Crystal	Symmetry	Case	Functional	Result
WTi$_{20}$Sc$_6$C$_{26}$	R$\bar{3}$m	-	r²SCAN	shear modulus 165 GPa; Young's modulus 401 GPa
Nb3W2Si3C	P63/mcm	(10-10) surface	r2SCAN+rVV10	work function 4.87 eV
NiLa$_2$GeO$_6$	R$\bar{3}$	-	r2SCAN+U	shear modulus 74 GPa; Young's modulus 195 GPa
Ba4InC6H4	P-3m1	-	r2SCAN+rVV10	bulk modulus 61 GPa